Simulation summary

H3PO4-induced splitting of AlF2(H2O)-OAl(OH)2(H2O) (Al2O3 model cluster) at its Al–O bond under aqueous conditions, 3 extra explicit H2O, [etchant] = 1 M, incoming ligand coordinates to the metal first by LC-ωPBE-D3(BJ)/SMD//B3LYP-D4 (remark: this method missed its lab check; the change with temperature is unreliable; the metal has fewer neighbors than in many solids, so may react far more easily than its film; the metal may hold too few waters; ωB97M-V's barriers on metals are below measured ones; forms with a further bridge, which can be much lower, were left out) => log10 of the Eyring rate per bond in s⁻¹ (80 °C, 1 mol/L of etchant) 7.2, log10 of the Eyring rate per bond in s⁻¹ (160 °C, 1 mol/L of etchant) 8.2
the aqueous cleavage of the Ge-Si bond of Ge(OH)3-SiH3 (a cluster model of SiGe) by water (helped by NH3), 3 further explicit waters, etchant at 1 mol/L, associative path by r2SCAN-D4/SMD//B3LYP-D4 (remark: this method missed its lab check; the change with temperature is unreliable; ωB97M-V's barriers for Ge and SiGe are far above those from measured etch rates) => log10 of the Eyring rate per bond in s⁻¹ (80 °C, 1 mol/L of etchant) -5.4
aqueous Sc-O scission with HF2⁻ as the etching species (Sc(OH)2(H2O)-OSc(OH)2(H2O) cluster for Sc2O3), 3 extra explicit H2O, [etchant] = 1 M, incoming ligand coordinates to the metal first by ωB97M-V/C-PCM//B3LYP-D4 (remark: this method missed its lab check; the metal has fewer neighbors than in many solids, so may react far more easily than its film; the metal may hold too few waters; ωB97M-V's barriers on metals are below measured ones; forms with a further bridge, which can be much lower, were left out) => log10 of the Eyring rate per bond in s⁻¹ (25 °C, 1 mol/L of etchant) 1.6
aqueous Si–N bond cleavage in Si(NH2)2(OH)-N(SiH3)2 (Si3N4 cluster model) by H2O with the assistance of NH3, associative pathway, 3 additional explicit waters, etchant concentration 1 mol/L by PBE0-D3(BJ)/SMD//B3LYP-D4 (remark: this method missed its lab check; the change with temperature is unreliable; probably overstates the barrier, as another protonated group would leave first; ωB97M-V's Si-N barriers are far below those from measured etch rates) => log10 of the Eyring rate per bond in s⁻¹ (80 °C, 1 mol/L of etchant) 0.4
B–N bond rupture of B(NH2)2–NHB(NH2)2, a boron nitride cluster model, by water-solvated HF with H3O⁺, associative route in 1 M pre-associated etchant with 3 extra explicit solvent waters by LC-ωPBE-D3(BJ)/SMD//B3LYP-D4 (remark: this method missed its lab check; the change with temperature is unreliable; probably overstates the barrier, as another protonated group would leave first) => log10 of the Eyring rate per bond in s⁻¹ (80 °C, 1 mol/L of preassociated etchant) 0.7
wet-etch step in which H3PO4 cleaves the Si-O bond of Si(CF3)(OH)2-OSiH3, a cluster representing a low-κ film or a silane monolayer, in aqueous solution, associative pathway, 3 additional explicit waters, etchant concentration 1 mol/L by r2SCAN-D4/SMD//B3LYP-D4 (remark: this method missed its lab check; the change with temperature is unreliable) => log10 of the Eyring rate per bond in s⁻¹ (80 °C, 1 mol/L of etchant) 4.1, log10 of the Eyring rate per bond in s⁻¹ (160 °C, 1 mol/L of etchant) 3.6
aqueous oxidation of the Si-Si bond of SiH(NH2)2-SiH3 (a cluster model of silicon-rich nitride) by HO2⁻, explicit solvation by 3 extra waters, 1 molar etchant, oxidation in more than one elementary step by ωB97M-V/C-PCM//B3LYP-D4 (remark: this method missed its lab check; the change with temperature is unreliable; probably overstates the barrier, as another protonated group would leave first) => log10 of the Eyring rate per bond in s⁻¹ (80 °C, 1 mol/L of etchant) 7.1
the aqueous cleavage of the Si-H bond of SiH(GeH3)(OH)-H (a cluster model of SiGe) by HF, 3 further explicit waters, etchant at 1 mol/L, associative path by DLPNO-CCSD(T)/CBS//B3LYP-D4 plus ωB97M-V/SMD solvation (remark: this method missed its lab check; the change with temperature is unreliable) => log10 of the Eyring rate per bond in s⁻¹ (80 °C, 1 mol/L of etchant) 0.2
oxidation of the Si–Ge bond in SiH(OH)2-GeH3 (a cluster model of SiGe) by aqueous H2O2 in the presence of NH3, stepwise oxidation mechanism, with 3 additional explicit waters, etchant as a preformed complex at 1 M by ωB97M-V/C-PCM//B3LYP-D4 (remark: this method missed its lab check; the change with temperature is unreliable; ωB97M-V's barriers for Ge and SiGe are far above those from measured etch rates) => log10 of the Eyring rate per bond in s⁻¹ (80 °C, 1 mol/L of preassociated etchant) 3.6
the aqueous oxidation of the Si-Si bond of SiF2-Si on an edge of a ten-atom cage cut from silicon and capped with H, as on a (100) face (a cluster model of silicon) by H2SO5, 3 further explicit waters, etchant at 1 mol/L, its parts already together, multistep oxidation by r2SCAN-D4/SMD//B3LYP-D4 (remark: this method missed its lab check; the change with temperature is unreliable) => log10 of the Eyring rate per bond in s⁻¹ (80 °C, 1 mol/L of preassociated etchant) 0.9, log10 of the Eyring rate per bond in s⁻¹ (130 °C, 1 mol/L of preassociated etchant) 1.1
aqueous Al–N oxidation reaction between H2O2 and the Al(OH)2(H2O)–NH2 molecular cluster model of AlN, explicit solvation by 3 extra waters, 1 molar etchant, oxidation in more than one elementary step by LC-ωPBE-D3(BJ)/SMD//B3LYP-D4 (remark: this method missed its lab check; the change with temperature is unreliable; the metal has fewer neighbors than in many solids, so may react far more easily than its film; the metal may hold too few waters; ωB97M-V's barriers on metals are below measured ones) => log10 of the Eyring rate per bond in s⁻¹ (80 °C, 1 mol/L of etchant) -14.6
hydrolytic cleavage of the silicon–oxygen bond of the low-k organosilicate model compound Si(CH3)(OH)2-OSiH3 by H3O⁺ in aqueous acid, without additional explicit water molecules, etchant 1 mol L⁻¹, associative route by DLPNO-CCSD(T)/CBS//B3LYP-D4 plus ωB97M-V/SMD solvation (remark: this method missed its lab check; the change with temperature is unreliable; with so few waters the barrier may be far off) => log10 of the Eyring rate per bond in s⁻¹ (80 °C, 1 mol/L of etchant) 2.1, log10 of the Eyring rate per bond in s⁻¹ (160 °C, 1 mol/L of etchant) 3.1
the aqueous cleavage of the Si-Si bond of SiH(SiH3)F-SiH3 (a cluster model of silicon) by OH⁻ with N(CH3)4⁺, 3 further explicit waters, etchant at 1 mol/L, its parts already together, associative path by LC-ωPBE-D3(BJ)/SMD//B3LYP-D4 (remark: this method missed its lab check; the change with temperature is unreliable) => log10 of the Eyring rate per bond in s⁻¹ (80 °C, 1 mol/L of preassociated etchant) 6.1
the aqueous cleavage of the Si-N bond of Si(NHSiH3)(NH2)2-NHSiH3 (a cluster model of silicon nitride) by HO2⁻ (keeping its O-O bond), 3 further explicit waters, etchant at 1 mol/L, associative path by ωB97M-V/C-PCM//B3LYP-D4 (remark: this method missed its lab check; the change with temperature is unreliable; ωB97M-V's Si-N barriers are far below those from measured etch rates) => log10 of the Eyring rate per bond in s⁻¹ (80 °C, 1 mol/L of etchant) 2.8
aqueous H2O2/HF oxidation of the Si-H bond, with SiH2(SiH3)-H as a cluster model of silicon, stepwise oxidation mechanism, with 3 additional explicit waters, etchant as a preformed complex at 1 M by DLPNO-CCSD(T)/CBS//B3LYP-D4 plus ωB97M-V/SMD solvation (remark: this method missed its lab check; the change with temperature is unreliable) => log10 of the Eyring rate per bond in s⁻¹ (80 °C, 1 mol/L of preassociated etchant) -10.2
aqueous hydrolysis of the silicon model compound SiH2(SiH3)-SiH3 at the Si-Si bond, no-adduct direct mechanism, +1 explicit H2O, neat water by DLPNO-CCSD(T)/CBS//B3LYP-D4 plus ωB97M-V/SMD solvation (remark: this method missed its lab check; the change with temperature is unreliable) => log10 of the Eyring rate per bond in s⁻¹ (80 °C, in pure water) -13.8, log10 of the Eyring rate per bond in s⁻¹ (160 °C, in pure water) -10.0
aqueous-phase hydrolysis of the Sc-O linkage by H3O⁺ in the ScCl2(H2O)-OSc(OH)2(H2O) cluster representing Sc2O3, 3 additional explicit water molecules, 1 M etchant, hydrolysis by LC-ωPBE-D3(BJ)/SMD//B3LYP-D4 (remark: this method missed its lab check; the change with temperature is unreliable; the metal has fewer neighbors than in many solids, so may react far more easily than its film; the metal may hold too few waters; ωB97M-V's barriers on metals are below measured ones; forms with a further bridge, which can be much lower, were left out) => log10 of the Eyring rate per bond in s⁻¹ (80 °C, 1 mol/L of etchant) 4.3, log10 of the Eyring rate per bond in s⁻¹ (160 °C, 1 mol/L of etchant) 5.7
wet-chemical oxidation of SiGe by aqueous H2O2 as modeled at the Si-Si bond of the Si(OH)3-Si(SiH3)(GeH3)2 cluster, explicit solvation by 3 extra waters, 1 molar etchant, oxidation in more than one elementary step by ωB97M-V/C-PCM//B3LYP-D4 (remark: this method missed its lab check; the change with temperature is unreliable) => log10 of the Eyring rate per bond in s⁻¹ (80 °C, 1 mol/L of etchant) -3.7
wet-chemical oxidation of SiGe by aqueous H2O2 as modeled at the Si-Si bond of the SiF3-Si(SiH3)2GeH3 cluster, explicit solvation by 3 extra waters, 1 molar etchant, oxidation in more than one elementary step by LC-ωPBE-D3(BJ)/SMD//B3LYP-D4 (remark: this method missed its lab check; the change with temperature is unreliable) => log10 of the Eyring rate per bond in s⁻¹ (80 °C, 1 mol/L of etchant) 0.0
Si-N bond breaking by H2O (aqueous, Si3N4 cluster model SiF3-NHSiH3), without additional explicit water molecules, etchant 1 mol L⁻¹, associative route by r2SCAN-D4/SMD//B3LYP-D4 (remark: this method missed its lab check; the change with temperature is unreliable; ωB97M-V's Si-N barriers are far below those from measured etch rates) => log10 of the Eyring rate per bond in s⁻¹ (80 °C, in pure water) -1.7, log10 of the Eyring rate per bond in s⁻¹ (160 °C, in pure water) 0.1
oxidation of the Ge-Sn bond in the GeSn cluster model Ge(OH)3-SnH3 by aqueous peracetic acid, explicit solvation by 3 extra waters, 1 molar etchant, oxidation in more than one elementary step by r2SCAN-D4/SMD//B3LYP-D4 (remark: this method missed its lab check; the change with temperature is unreliable) => log10 of the Eyring rate per bond in s⁻¹ (80 °C, 1 mol/L of etchant) 1.0
the aqueous cleavage of the Si-Si bond of SiH(SiH3)(OH)-SiH3 (a cluster model of silicon) by OH⁻ with N(CH3)4⁺, 3 further explicit waters, etchant at 1 mol/L, its parts already together, associative path by LC-ωPBE-D3(BJ)/SMD//B3LYP-D4 (remark: this method missed its lab check; the change with temperature is unreliable) => log10 of the Eyring rate per bond in s⁻¹ (80 °C, 1 mol/L of preassociated etchant) 4.9
acid-assisted Si–F hydrolysis of Si(OH)3-F in water (acid: H3O⁺), associative pathway, 4 additional explicit waters, etchant concentration 1 mol/L by r2SCAN-D4/SMD//B3LYP-D4 (remark: this method missed its lab check; the change with temperature is unreliable; probably too high, as the hydronium must stay beside the bond) => log10 of the Eyring rate per bond in s⁻¹ (80 °C, 1 mol/L of etchant) -0.6, log10 of the Eyring rate per bond in s⁻¹ (160 °C, 1 mol/L of etchant) -0.1
the aqueous cleavage of the Ga-As bond of Ga(OH)2(H2O)-AsH2 (a cluster model of GaAs) by HCl, 3 further explicit waters, etchant at 1 mol/L, its parts already together, a path on which the metal first binds the new group by r2SCAN-D4/SMD//B3LYP-D4 (remark: this method missed its lab check; the change with temperature is unreliable; the metal has fewer neighbors than in many solids, so may react far more easily than its film; the metal may hold too few waters; ωB97M-V's barriers on metals are below measured ones) => log10 of the Eyring rate per bond in s⁻¹ (80 °C, 1 mol/L of preassociated etchant) 2.6
aqueous Si–N bond cleavage in Si(NHSiH3)2(NH2)-NH2 (Si3N4 cluster model) by H2O with the assistance of H3PO4, associative pathway, 3 additional explicit waters, etchant concentration 1 mol/L by r2SCAN-D4/SMD//B3LYP-D4 (remark: this method missed its lab check; the change with temperature is unreliable; another of the molecules may react from a side branch more easily; ωB97M-V's Si-N barriers are far below those from measured etch rates) => log10 of the Eyring rate per bond in s⁻¹ (80 °C, 1 mol/L of etchant) 5.6, log10 of the Eyring rate per bond in s⁻¹ (160 °C, 1 mol/L of etchant) 6.8
the aqueous cleavage of the Si-C bond of Si(OH)2-CH2 in the ring Si(OH)2CH2(SiH2CH2) (a cluster model of SiC or SiCO) by water, 3 further explicit waters, in pure water, direct path with no adduct by DLPNO-CCSD(T)/CBS//B3LYP-D4 plus ωB97M-V/SMD solvation (remark: this method missed its lab check; the change with temperature is unreliable) => log10 of the Eyring rate per bond in s⁻¹ (80 °C, in pure water) -8.0, log10 of the Eyring rate per bond in s⁻¹ (160 °C, in pure water) -5.9
Si–N bond-breaking reaction of Si(NH2)3-NH2 (a cluster representing silicon nitride) with HF and H3PO4 in water, associative route in 1 M pre-associated etchant with 3 extra explicit solvent waters by r2SCAN-D4/SMD//B3LYP-D4 (remark: this method missed its lab check; the change with temperature is unreliable; another of the molecules may react from a side branch more easily; ωB97M-V's Si-N barriers are far below those from measured etch rates) => log10 of the Eyring rate per bond in s⁻¹ (80 °C, 1 mol/L of preassociated etchant) 7.1, log10 of the Eyring rate per bond in s⁻¹ (160 °C, 1 mol/L of preassociated etchant) 8.2
oxidation of the Si–H bond in the SiGe cluster model SiH2(GeH3)–H by ClO⁻ in water, explicit solvation by 3 extra waters, 1 molar etchant, oxidation in more than one elementary step by DLPNO-CCSD(T)/CBS//B3LYP-D4 plus ωB97M-V/SMD solvation (remark: this method missed its lab check; the change with temperature is unreliable; only the oxidant's O transfer was searched, and its Cl transfer may be much faster) => log10 of the Eyring rate per bond in s⁻¹ (80 °C, 1 mol/L of etchant) -0.4
cleavage of the Sc–O bond by aqueous F⁻ in the ScF2(H2O)-OSc(OH)2(H2O) cluster model of Sc2O3, 3 extra explicit H2O, [etchant] = 1 M, incoming ligand coordinates to the metal first by PBE0-D3(BJ)/SMD//B3LYP-D4 (remark: this method missed its lab check; the change with temperature is unreliable; the metal has fewer neighbors than in many solids, so may react far more easily than its film; the metal may hold too few waters; ωB97M-V's barriers on metals are below measured ones; forms with a further bridge, which can be much lower, were left out) => log10 of the Eyring rate per bond in s⁻¹ (80 °C, 1 mol/L of etchant) 6.3
Si–Si bond breaking by F⁻ attack on Si(SiH3)F2-SiH3 in water (cluster model for Si), associative pathway, 4 additional explicit waters, etchant concentration 1 mol/L by ωB97M-V/C-PCM//B3LYP-D4 (remark: this method missed its lab check; the change with temperature is unreliable) => log10 of the Eyring rate per bond in s⁻¹ (80 °C, 1 mol/L of etchant) 4.2
oxidation of the Si–Ge bond in Si(GeH3)2(OH)-GeH3 (a cluster model of SiGe) by aqueous H2O2 in the presence of NH3, stepwise oxidation mechanism, with 3 additional explicit waters, etchant as a preformed complex at 1 M by PBE0-D3(BJ)/SMD//B3LYP-D4 (remark: this method missed its lab check; the change with temperature is unreliable; ωB97M-V's barriers for Ge and SiGe are far above those from measured etch rates) => log10 of the Eyring rate per bond in s⁻¹ (80 °C, 1 mol/L of preassociated etchant) 0.5
the aqueous cleavage of the Si-N bond of Si(CH3)2(NH2)-NHSiH3 (a cluster model of SiCN) by water, 3 further explicit waters, in pure water, associative path by LC-ωPBE-D3(BJ)/SMD//B3LYP-D4 (remark: this method missed its lab check; the change with temperature is unreliable; rough, as its top isn't a saddle; ωB97M-V's Si-N barriers are far below those from measured etch rates) => log10 of the Eyring rate per bond in s⁻¹ (80 °C, in pure water) -0.7, log10 of the Eyring rate per bond in s⁻¹ (160 °C, in pure water) 0.1